DFT results

With r²SCAN+U+rVV10, we obtain for MoBr2Cl (Pmmn) a net magnetic moment μ of 0.00 μB/atom. Calculations on HgSb4Te7 (P-3m1) with optB86b-vdW yield a net magnetic moment μ of 0.00 μB/atom. With B3LYP, we obtain for Zn8In7BP8S8 (R3m) a net magnetic moment μ of 0.00 μB/atom. With r2SCAN meta-GGA, we obtain for EuGdPd2P2 (P63/mmc) (remark: the magnetic order is undecided) a net magnetic moment μ of 0.00 μB/atom. With r²SCAN+U, we obtain for Ba7W16SbO48 (P1) a net magnetic moment μ of 0.24 μB/atom. With r2SCAN meta-GGA, we obtain for CsB3O5 (P212121) a net magnetic moment μ of 0.00 μB/atom. With HSE06 hybrid DFT, we obtain for lithium zinc nitride (F-43m) a net magnetic moment μ of 0.00 μB/atom. Calculations on ZrTi3N (Cm) with r2SCAN meta-GGA yield a net magnetic moment μ of 0.00 μB/atom.